Crystal	Space group	Case	Functional	Remark	Result
(111)-oriented bixbyite In$_{2}$O$_{3}$ with a clean surface	-	reaction InCl3(THF)* + THF(g) → InCl3(THF)2* at a top In atom (originally bonded to 5 O), 1.78 nm² surface cell	HSE06-D3(BJ)//r²SCAN+rVV10	not checked against measurements; a state may be metastable	reaction energy of the ligand's uptake -0.45 eV
amorphous InGaZnO$_{4}$ with a low mass density of 4.75 g cm⁻³	-	Ga atom (bonded to 5 O at 1.87 to 2.04 Å), no defects, quench #1	HSE06 on r²SCAN geometries	such values missed their lab check; a learned potential made the glass	quadrupole coupling C_Q of ⁷¹Ga 6.6 MHz
ZrO2	P42/nmc	Li on Zr's site	DD-RSH-CAM	-	transition level above valence band (+2/-1) 1.92 eV; transition level below conduction band (+2/-1) 4.75 eV; transition level above valence band (-1/-3) 2.49 eV; transition level below conduction band (-1/-3) 4.17 eV
β-Si$_{3}$N$_{4}$ (10-10) facet taken from the bare state to a loading of 1.5 adsorbed HF per nm²	-	1.32 nm² surface cell	r²SCAN+rVV10	a rebuilt layer, which a real surface needn't reach	mean Bader charge before the modification (surface Si bonded to 1 F of the added atoms) 3.12 e; mean Bader charge after the modification (surface Si bonded to 1 F of the added atoms) 3.27 e; mean length of the intact back bonds to N before the modification (surface Si bonded to 1 F of the added atoms) 1.644 Å; mean length of the intact back bonds to N after the modification (surface Si bonded to 1 F of the added atoms) 1.716 Å